DFT results

Compound; System; Theory; Remark; E_rel (q = 0, from the q = -1 geometry) [eV]; Huang–Rhys S of the final charge state 0 after a vertical transition at the geometry of charge state -1; Effective phonon energy ħΩ in charge state 0, along the 0/-1 configuration coordinate [meV]; E_rel (q = -1, from the q = 0 geometry) [eV]; Huang–Rhys S of the final charge state -1 after a vertical transition at the geometry of charge state 0; Effective phonon energy ħΩ in charge state -1, along the 0/-1 configuration coordinate [meV]
rutile stannic oxide; Ni_{Sn}, net spin 0 μB at charge 0 and 1 μB at charge -1, in a metastable form at charge -1; HSE06; such values missed their lab check; 0.86; 17; 43; 0.92; 19; 42